First-principles data

1. tetragonal Be₁₂Pd in I4/mmm, tetragonal, neutral vacancy on the Be sublattice (VBe) (site 2 of 3), 52-atom simulation cell: HSE06 hybrid DFT average DOS within approximately ±0.4 eV of the Fermi level 0.127 states/eV per atom
2. monoclinic As₈CdGe₂Pb₂Zn₃ in C2, monoclinic: r2SCAN meta-GGA average DOS within approximately ±0.4 eV of the Fermi level 0.124 states/eV per atom, ΔH_mix relative to Zn₂GePbAs₄ (I-42m) and Cd₂GePbAs₄ (I-42m) 4.261 meV per atom
3. MgYIr4 in F-43m: HSE06 hybrid DFT average DOS within approximately ±0.4 eV of the Fermi level 0.613 states/eV per atom
4. 2H-tantalum disulfide in P6₃/mmc, hexagonal, substitutional Hf on the Ta site (HfTa), dopant: Hf, 4.17%: SCAN+rVV10 (remark: doubtful: the cells may differ in a second way, such as a distortion that only some of them made, so their differences needn't come from the stated change) average DOS within approximately ±0.4 eV of the Fermi level 0.555 states/eV per atom
5. cubic In₇Ni₃ in Im-3m, cubic, substitutional Pb on the In site (PbIn) (4-fold site), on 1 of 28 sublattice sites: optB88-vdW average DOS within approximately ±0.4 eV of the Fermi level 0.285 states/eV per atom
6. tetragonal H₅NiSr₂ in I4mm, tetragonal, neutral vacancy on the H sublattice (VH) (site 2 of 2), 32-atom simulation cell: AM05 average DOS within approximately ±0.4 eV of the Fermi level 0.212 states/eV per atom, degree of spin polarisation around EF 1.54 %, total spin moment ms of the cell 1.052 Bohr magnetons, maximum site-projected spin moment 0.388 Bohr magnetons
7. L10 IrV, substitutional Cu on the Ir site (Cu_Ir), on 1 of 16 sublattice sites: HSE03 (remark: doubtful: the cells may differ in a second way, such as a distortion that only some of them made, so their differences needn't come from the stated change) average DOS within approximately ±0.4 eV of the Fermi level 0.659 states/eV per atom
8. tetragonal CoPdZn₆ in P4/mmm, tetragonal, neutral vacancy on the Co sublattice (VCo), 32-atom simulation cell: r2SCAN+rVV10 average DOS within approximately ±0.4 eV of the Fermi level 0.407 states/eV per atom
9. tetragonal CuHf₃ in P4/mmm, tetragonal, substitutional Ti on the Hf site (TiHf) (13-fold site), on 1 of 24 sublattice sites: DFT (PBEsol) average DOS within approximately ±0.4 eV of the Fermi level 0.883 states/eV per atom
10. hexagonal Mg₁₅Y in P-6m2, hexagonal, substitutional In on the Mg site (InMg) (site 5 of 5), on 1 of 30 sublattice sites: DFT-LDA average DOS within approximately ±0.4 eV of the Fermi level 0.496 states/eV per atom
11. tetragonal Cu₂InPt₉ in P4/mmm, tetragonal: vdW-DF3-opt1 average DOS within approximately ±0.4 eV of the Fermi level 0.847 states/eV per atom
12. tetragonal Co₂Ga₃Ni in P4/mmm, tetragonal: DFT (PBEsol) average DOS within approximately ±0.4 eV of the Fermi level 0.550 states/eV per atom
13. triclinic AsIn₃Sb₂ in P1, triclinic, substitutional Mg on the In site (MgIn) (next to 3 As, 2 In and 1 Sb), on 1 of 18 sublattice sites: DFT (PBEsol) (remark: doubtful) average DOS within approximately ±0.4 eV of the Fermi level 0.350 states/eV per atom
14. triclinic GeSi₇Sn₄ in P1, triclinic: r2SCAN+SOC (remark: doubtful: the average over energy may be far from the value at the Fermi level itself, and can even change the other way) average DOS within approximately ±0.4 eV of the Fermi level 0.064 states/eV per atom
15. tetragonal Hg₂PoTe in P4/mmm, tetragonal: r2SCAN meta-GGA average DOS within approximately ±0.4 eV of the Fermi level 0.552 states/eV per atom
16. tetragonal AlMgPt₆ in P4/mmm, tetragonal, neutral antisite Pt on the Al sublattice (PtAl), 32-atom simulation cell: HSE06 hybrid DFT average DOS within approximately ±0.4 eV of the Fermi level 0.658 states/eV per atom
17. rhombohedral CGaTi₂ in R-3m, rhombohedral, neutral antisite Ga on the C sublattice (GaC), 28-atom simulation cell: DFT (PBEsol) average DOS within approximately ±0.4 eV of the Fermi level 0.465 states/eV per atom
18. tetrataenite (FeNi), substitutional Re on the Ni site (ReNi), on 1 of 16 sublattice sites: r2SCAN+rVV10 (remark: doubtful) average DOS within approximately ±0.4 eV of the Fermi level 0.647 states/eV per atom, degree of spin polarisation around EF -45.91 %, total spin moment ms of the cell 53.39 Bohr magnetons, maximum site-projected spin moment 2.926 Bohr magnetons
19. tetragonal Ag₂BaGaGe in P4/nmm, tetragonal, neutral vacancy on the Ag sublattice (VAg) (4-fold site), 30-atom simulation cell: DFT (PBEsol) average DOS within approximately ±0.4 eV of the Fermi level 0.549 states/eV per atom
20. rhombohedral Al₂Mo₄TaW in R-3m, rhombohedral, neutral vacancy on the Al sublattice (VAl), 32-atom simulation cell: r2SCAN meta-GGA average DOS within approximately ±0.4 eV of the Fermi level 0.595 states/eV per atom
21. orthorhombic lead dioxide (PbO₂) in Pnma, orthorhombic, substitutional S on the O site (SO) (4-fold site), dopant: S, 12.5%: WC (remark: doubtful: the average over energy may be far from the value at the Fermi level itself, and can even change the other way) average DOS within approximately ±0.4 eV of the Fermi level 0.170 states/eV per atom
22. monoclinic Ni₃Pt₂ in Pm, monoclinic: AM05 average DOS within approximately ±0.4 eV of the Fermi level 1.536 states/eV per atom, degree of spin polarisation around EF -50.24 %, maximum site-projected spin moment 0.770 Bohr magnetons
23. TaTi2Sn2Se10 in P3m1, neutral Ti vacancy (site 1 of 2), 45-atom cell: HSE06+D3(BJ) average DOS within approximately ±0.4 eV of the Fermi level 0.188 states/eV per atom
24. tetragonal Al₇La₂Mg in P-4m2, tetragonal: SOGGA average DOS within approximately ±0.4 eV of the Fermi level 0.453 states/eV per atom
25. monoclinic pentacopper silicide (Cu₅Si) in Cm, monoclinic, neutral vacancy on the Cu sublattice (VCu) (site 1 of 5), 36-atom simulation cell: r2SCAN meta-GGA average DOS within approximately ±0.4 eV of the Fermi level 0.290 states/eV per atom
26. hexagonal Pb₃Zr₅ in P6₃/mcm, hexagonal: HSE06 hybrid DFT average DOS within approximately ±0.4 eV of the Fermi level 0.442 states/eV per atom
27. monoclinic Ni₆Se₂Sn in Cm, monoclinic, substitutional In on the Sn site (InSn), on 1 of 4 sublattice sites: HISS average DOS within approximately ±0.4 eV of the Fermi level 0.362 states/eV per atom
28. trigonal Al₃Cu₂ in P-3m1, trigonal, substitutional Cd on the Al site (CdAl) (11-fold site), on 1 of 18 sublattice sites: DFT (PBEsol) average DOS within approximately ±0.4 eV of the Fermi level 0.268 states/eV per atom
29. C15 HfMo₂, neutral vacancy on the Hf sublattice (VHf), 24-atom simulation cell: HSE06 hybrid DFT average DOS within approximately ±0.4 eV of the Fermi level 0.621 states/eV per atom
30. rhombohedral CuGePS in R3m, rhombohedral: DFT (PBEsol) average DOS within approximately ±0.4 eV of the Fermi level 0.128 states/eV per atom
31. rhombohedral Fe₄GaGe₃ in R3, rhombohedral: r2SCAN meta-GGA average DOS within approximately ±0.4 eV of the Fermi level 0.562 states/eV per atom, degree of spin polarisation around EF -37.29 %, maximum site-projected spin moment 2.228 Bohr magnetons
32. hexagonal Co₃Mo₄ in P6/mmm, hexagonal, substitutional vanadium on the Mo site (14-fold site), dopant: V, 25%: HSE06 hybrid DFT (remark: doubtful) average DOS within approximately ±0.4 eV of the Fermi level 0.593 states/eV per atom